{"compound": "orthorhombic TiNiSi", "system": "neutral antisite nickel on the silicon sublattice (Ni_Si), 24-atom cell", "method": "r²SCAN", "mean outward shift of the defect site's first shell of neighbours [Å]": -0.023, "largest shift of a host atom [Å]": 0.131}
{"compound": "LaSeCl", "space_group": "Pnma", "system": "neutral lanthanum vacancy (V_La), 24-atom cell", "method": "r²SCAN", "mean outward shift of the defect site's first shell of neighbours [Å]": 0.133, "largest shift of a host atom [Å]": 0.856}
{"compound": "Ta2CN", "space_group": "Cmc21", "system": "neutral antisite carbon on the nitrogen sublattice (C_N), 32-atom cell", "method": "r²SCAN", "mean outward shift of the defect site's first shell of neighbours [Å]": -0.005, "largest shift of a host atom [Å]": 0.014}
{"compound": "URuGa5", "space_group": "No. 123", "system": "neutral U on the Ru site, 28-atom cell", "method": "PBEsol", "remark": "doubtful", "mean outward shift of the defect site's first shell of neighbours [Å]": 0.249, "largest shift of a host atom [Å]": 0.487}
{"compound": "Li2LaYTe4", "space_group": "P2/m", "system": "neutral antisite lithium on the yttrium sublattice (Li_Y), 32-atom cell", "method": "r²SCAN", "mean outward shift of the defect site's first shell of neighbours [Å]": 0.044, "largest shift of a host atom [Å]": 0.087}
{"compound": "Ca2Pt4AuSn3", "space_group": "P-4m2", "system": "neutral platinum vacancy (V_Pt) (site 1 of 3), 30-atom cell", "method": "r²SCAN", "mean outward shift of the defect site's first shell of neighbours [Å]": -0.118, "largest shift of a host atom [Å]": 0.273}
{"compound": "RbTlS", "space_group": "C2/m", "system": "neutral rubidium vacancy (V_Rb), 36-atom cell", "method": "r²SCAN", "mean outward shift of the defect site's first shell of neighbours [Å]": 0.298, "largest shift of a host atom [Å]": 0.490}
{"compound": "PbNbO3", "space_group": "Pm-3m", "system": "neutral niobium vacancy (V_Nb), 40-atom cell", "method": "r²SCAN", "mean outward shift of the defect site's first shell of neighbours [Å]": 0.090, "largest shift of a host atom [Å]": 0.330}
{"compound": "YRh6Si4", "space_group": "P-6m2", "system": "neutral Rh vacancy (4-fold site), 33-atom cell", "method": "r²SCAN", "mean outward shift of the defect site's first shell of neighbours [Å]": 0.021, "largest shift of a host atom [Å]": 0.110}
{"compound": "NaIrPb2O6", "space_group": "R3", "system": "neutral antisite lead on the sodium sublattice (Pb_Na), 40-atom cell", "method": "r²SCAN", "mean outward shift of the defect site's first shell of neighbours [Å]": 0.038, "largest shift of a host atom [Å]": 0.221}
{"compound": "ordered Ta0.5Nb0.5FeB", "space_group": "Amm2", "system": "neutral tantalum vacancy (V_Ta), 30-atom cell", "method": "r²SCAN", "mean outward shift of the defect site's first shell of neighbours [Å]": -0.026, "largest shift of a host atom [Å]": 0.088}
{"compound": "Zr2PdSb3", "space_group": "P-4m2", "system": "neutral palladium vacancy (V_Pd), 24-atom cell", "method": "r²SCAN", "mean outward shift of the defect site's first shell of neighbours [Å]": 0.023, "largest shift of a host atom [Å]": 0.044}
{"compound": "AuNiBi", "space_group": "F-43m", "system": "neutral bismuth vacancy (V_Bi), 24-atom cell", "method": "r²SCAN", "mean outward shift of the defect site's first shell of neighbours [Å]": 0.013, "largest shift of a host atom [Å]": 0.102}
{"compound": "Ag2SnTe3", "space_group": "Cc", "system": "neutral tin vacancy (V_Sn), 36-atom cell", "method": "PBEsol", "mean outward shift of the defect site's first shell of neighbours [Å]": -0.474, "largest shift of a host atom [Å]": 0.602}
{"compound": "YGe2TaO8", "space_group": "I-4", "system": "neutral antisite tantalum on the germanium sublattice (Ta_Ge) (site 1 of 2), 24-atom cell", "method": "r²SCAN", "mean outward shift of the defect site's first shell of neighbours [Å]": 0.118, "largest shift of a host atom [Å]": 0.148}
{"compound": "Ga3Al4P2As5", "space_group": "I-4m2", "system": "neutral gallium vacancy (V_Ga) (next to 2 As and 2 P), 28-atom cell", "method": "PBEsol", "mean outward shift of the defect site's first shell of neighbours [Å]": -0.186, "largest shift of a host atom [Å]": 0.283}
{"compound": "La2FePdO6", "space_group": "R-3", "system": "neutral lanthanum vacancy (V_La), 30-atom cell", "method": "r²SCAN", "remark": "not the ground state", "mean outward shift of the defect site's first shell of neighbours [Å]": 0.172, "largest shift of a host atom [Å]": 0.300}
{"compound": "V2MoCo", "space_group": "Fm-3m", "system": "neutral Co vacancy, 32-atom cell", "method": "r²SCAN", "mean outward shift of the defect site's first shell of neighbours [Å]": -0.029, "largest shift of a host atom [Å]": 0.029}
{"compound": "Fr2ZnF5", "space_group": "P4/mmm", "system": "neutral fluorine vacancy (V_F) (5-fold site), 32-atom cell", "method": "r²SCAN", "mean outward shift of the defect site's first shell of neighbours [Å]": 0.229, "largest shift of a host atom [Å]": 0.260}
{"compound": "Ba2AuGa3Al4", "space_group": "P-4m2", "system": "neutral antisite aluminum on the gallium sublattice (Al_Ga) (4-fold site), 30-atom cell", "method": "r²SCAN", "mean outward shift of the defect site's first shell of neighbours [Å]": 0.040, "largest shift of a host atom [Å]": 0.118}
{"compound": "Sc3C", "space_group": "R-3m", "system": "neutral carbon vacancy (V_C), 36-atom cell", "method": "r²SCAN", "mean outward shift of the defect site's first shell of neighbours [Å]": 0.089, "largest shift of a host atom [Å]": 0.092}
{"compound": "Li2CdGe", "space_group": "Fm-3m", "system": "neutral germanium vacancy (V_Ge), 32-atom cell", "method": "r²SCAN", "mean outward shift of the defect site's first shell of neighbours [Å]": 0.004, "largest shift of a host atom [Å]": 0.082}
{"compound": "Zn6S3Se2Te", "space_group": "P3m1", "system": "neutral sulfur vacancy (V_S) (site 2 of 3), 36-atom cell", "method": "r²SCAN", "mean outward shift of the defect site's first shell of neighbours [Å]": -0.255, "largest shift of a host atom [Å]": 0.812}
{"compound": "KNaTeBr6", "space_group": "P312", "system": "neutral bromine vacancy (V_Br), 27-atom cell", "method": "r²SCAN", "mean outward shift of the defect site's first shell of neighbours [Å]": 0.126, "largest shift of a host atom [Å]": 0.420}